DFT-PBEsol predicts that AgGe2Te3 (space group C2/c, #15) has a volume of 25 Å³ per atom.

PET-MAD-S 1.6 (machine-learned potential) gives ScInCS (space group P2/m, #10) (under uniaxial strain of +1% in the [001] direction) a volume of 16 Å³ per atom.

DFT-PBEsol predicts that In3Au2Sb5 (space group C2/m, #12) has a volume of 25 Å³ per atom.

CHGNet 0.3.0 (machine-learned potential) predicts that Sr3CaSe4 (space group Pm-3m) has a volume of 30 Å³ per atom.